Ru (ruthenium metal) (P6₃/mmc), randomly placed V atoms on Ru sites, 3.1 per 100 lattice sites, atoms at rest, averaged over directions / LDA + Kubo-Greenwood on PBEsol geometries / ρ_res: 6.3 μΩ-cm / specific residual resistivity of the defects ρ0/c: 2.0 μΩ cm per % of sites
bare (010)-oriented β-Ga₂O₃ surface, surface O atom (bonded to 2 Ga, and to Mo of the adsorbate; 0.2 Å above the adsorbate-free surface's top heavy atom) beside reacted MoO2Cl2 (split into ClMoO2 (on Ga and O) and Cl (on Ga)), coverage 0.73 per nm² / r²SCAN ΔSCF on r²SCAN+rVV10 geometries (remark: its lab check passed, but had no case like this; the surface is metastable, as it has a lower form; other products may be lower) / BE(O 1s) relative to E_vac of the surface prior to adsorption (single-line experimental calibration): 537.27 eV / ΔBE(O 1s) vs. the substrate peak: 0.93 eV / O 1s core-level shift excluding final-state screening, relative to the same line of the substrate: 1.35 eV / ΔBE_final(O 1s) vs. substrate peak: -0.42 eV
amorphous In-Ga-O with In:Ga = 2:1, In atom (bonded to 5 O at 2.10 to 2.17 Å), defect-free, quenched sample 4 / r²SCAN with semicore states (remark: such values missed their lab check, which had only other elements; a learned potential made the glass; the sign means little, as η is near 1) / ¹¹⁵In quadrupolar coupling constant C_Q: 217 MHz
gaseous ZrF2Cl2, name: dichlorodifluorozirconium / binary-encounter-Bethe (BEB) theory on G0W0 levels//ωB97X-D3(BJ) (remark: not checked against measurements) / maximum total EI cross section: 12.4 Å² / electron ionization (EI) cross-section peak energy: 84 eV
4H-silicon carbide, sulfur–scandium defect pair (S_C–Sc_Si), 4H polytype, charge +1, C3v symmetry, atom: the defect's S, with 3 Si and 1 Sc as neighbours / PBEsol at r²SCAN's lattice / highest single-atom vibrational wavenumber with all other atoms frozen: 392 cm⁻¹
NiGe (nickel germanide) (Pnma), MnP-type structure, axes b < a < c, in tension along [010], other stresses relaxed / r2SCAN / stored elastic energy at 11.2% elongation: 56.7 meV/atom / stored elastic energy at 11.9% elongation: 62.7 meV/atom / stored elastic energy at 12.2% elongation: 65.8 meV/atom / stored elastic energy at 12.5% elongation: 53.2 meV/atom
intermediate in the aqueous cleavage of the Ge-Si bond of GeH2-Si on an edge of a ten-atom cage cut from silicon and capped with H, as on a (100) face, with Si elsewhere (a cluster model of SiGe) by OH⁻, 3 further explicit waters, etchant at 1 mol/L, direct path with no adduct; at this point: with the bond broken and a new group on the center / ωB97M-V/SMD//B3LYP-D4 / Ge(central)–Si(leaving) Wiberg index: 0.33 / IAO charge on the central Ge atom: 0.55 e / q_IAO(leaving Si): -0.30 e / Ge–O Wiberg index for the newly created bond: 0.55
bare tetragonal SrTiO3(001), TiO2-ended, ordered monolayer of the amine C12H27N (R-NH2 → RNH2*, R = dodecyl), 3.3 molecules per nm², 1 per cell / rev-vdW-DF2 (remark: this kind of calculation missed its lab check; such changes were mostly too negative) / change in work function after coating, taken as the vacuum-level step with band bending neglected: -2.24 eV